Computed values

compound, case, functional, remark, "interfacial Zr–Mo contact density (Zr in the film, Mo in the electrode) [per nm²]", min. contact length (film Zr to electrode Mo) [Å], "average Zr–Mo contact length (Zr in the film, Mo in the electrode) [Å]"
(001)-oriented polar orthorhombic Hf0.5Zr0.5O2 (space group Pca2_1) between short-circuited (110)-oriented molybdenum electrodes, "8 cation planes thick, ordered alloy, bcc Mo strained to fit the film, abrupt single-domain model, polarization counted from cubic fluorite, with La in place of all the outermost cations and 1/2 O removed for each outermost cation at its top interface, polarized toward the top interface, at the interface that the polarization points away from", r2SCAN+rVV10, not checked against measurements, 13.9, 2.95, 3.40